| compound | space group | method | formation energy from the elements [eV per atom] |
|---|---|---|---|
| Mn4CoPtNi2 | P4mm | DFT-PBE | -0.11 |
| Sc2YN3 | P-3m1, #164 | DFT-PBEsol | -2.22 |
| HfZrPt4 | F-43m | PET-OMat-S (machine-learned potential) | -0.81 |
| Co3Sn2Te2 | R-3m, #166 | DFT-PBEsol | -0.02 |
| ZrPbSi3Ge5 | P1, #1 | PET-OMat-S (machine-learned potential) | 0.16 |
| TiMoCo4 | R-3m, #166 | MACE-MPA-0 (machine-learned potential) | -0.13 |
| KLiNb2O6 | R3, #146 | DFT-PBEsol | -2.61 |
| LiAlNi4Se8 | F-43m, #216 | DFT-PBEsol | -0.42 |
| In5AsSb4 | R3m | PET-OMAD-S (machine-learned potential) | -0.09 |
| Zn3VN3 | P6_3/mmc, #194 | WC | -0.49 |
| Hf3As2S3 | P-62m, #189 | MACE-MPA-0 (machine-learned potential) | -1.10 |
| Bi4Sn | I4/mmm, #139 | PET-OMAD-S (machine-learned potential) | 0.05 |
| ordered Zr0.75Ti0.25O2 | P-43m, #215 | DFT-PBEsol | -3.45 |
| ScZnAlO4 | R3m, #160 | PW91 | -2.95 |
| ordered Na0.5Li0.5Se | P3m1, #156 | DFT-r2SCAN | -0.98 |
| Cs2Ag2TiSe4 | P4_2/mcm, #132 | DFT (LDA) | -0.96 |